Computed values

| crystal | theory | remark | result |
|---|---|---|---|
| crystalline W3AlC4 on amorphous HfO2 with 4.5 O/nm² between them | r²SCAN | a learned potential made the glass | metal work function after separation from the dielectric 5.238 eV |
| SnP3/Si(110) Schottky contact | r2SCAN with HSE06 band edges | this method failed its lab check | Φ_Bn 0.23 eV; Φ_Bp 0.88 eV |
| Si(110) on CuGaSe2(110) | r2SCAN+rVV10 with HSE06 band edges | - | valence band lineup (Si measured from CuGaSe2) 0.19 eV; conduction band lineup (Si measured from CuGaSe2) -0.06 eV |
| Ag(111)/RbDyO2(10-14) junction | r2SCAN+rVV10 | this method failed a lab check: work of separation | interfacial work of separation 0.66 J m⁻² |
| Co2MnSi(111)/TiS2(0001) junction | r2SCAN+rVV10 | this method failed a lab check: work of separation | interfacial work of separation 2.38 J m⁻² |
| As2SO6(001) on Ba2ZrO4(001) | r2SCAN+rVV10 with HSE06 band edges | - | valence band lineup (As2SO6 measured from Ba2ZrO4) -0.94 eV; conduction band lineup (As2SO6 measured from Ba2ZrO4) 0.17 eV |
| a-ZrO2 covered by Co | r²SCAN | a learned potential made the glass | metal work function after separation from the dielectric 4.379 eV; work of separation with slabs frozen at the interface geometry 1.955 J m⁻² |
| TaTe4I bilayer | r2SCAN+rVV10 | - | normal stiffness 40.2 GPa/nm; shear stiffness K_s 10.4 GPa/nm; vertical gap between the layers' outermost atomic centres 2.348 Å |
| P4/nmm LaOBr(001) on Pnnm RuP2(101) | r2SCAN+rVV10 with HSE06 band edges | - | valence band lineup (LaOBr measured from RuP2) -2.37 eV; conduction band lineup (LaOBr measured from RuP2) 1.60 eV |
| Ni3Sb on α-Ga2O3(0001) | r2SCAN with HSE06 band edges | this method failed its lab check | Φ_Bn 2.46 eV; Φ_Bp 2.17 eV |
| WS2(0001) on AgCoO2(0001) | r2SCAN+rVV10 with HSE06 band edges | - | valence band lineup (WS2 measured from AgCoO2) 0.17 eV; conduction band lineup (WS2 measured from AgCoO2) -1.12 eV |
| MgV2O6(001) on PdS(110) | r2SCAN+rVV10 with HSE06 band edges | - | valence band lineup (MgV2O6 measured from PdS) -1.02 eV; conduction band lineup (MgV2O6 measured from PdS) 2.08 eV |